crystal	space group	case	theory	result
CuAgCo2	Cm	-	PBEsol	density of states within about 0.2 eV of the Fermi energy 0.900 states/eV per atom; ⟨vF⟩ 2.940 10⁵ m/s; spin polarization near the Fermi level -62.79 %; maximum local spin moment 1.645 μB
MoTa	Cmmm	-0.8% (001) biaxial strain	PBE	density of states within about 0.2 eV of the Fermi energy 0.714 states/eV per atom; ⟨vF⟩ 6.586 10⁵ m/s; total energy per atom referenced to zero strain 2.010 meV atom⁻¹; avg. in-plane stress (+ = tension) -2.472 GPa